crystal	symmetry	system	theory	remark	result
WMoSeTe3	P3m1	-	DFT-LDA	doubtful: it includes the strain energy of another functional's geometry	E_f -0.22 eV/atom
O1 Pb1	-	nanosheet	HSE06@PBE	-	computed lowest direct bandgap 3.411 eV
Mg1 Ni1 O6 Ti2	R3, No. 146	-	SevenNet-l3i5+D3(BJ) (machine-learned potential)	-	volume 10.2 Å³ per atom
Pb3 Pt1 S7 Zr1	I4mm, No. 107	-	GGA-PBEsol	-	volume 23.4 Å³ per atom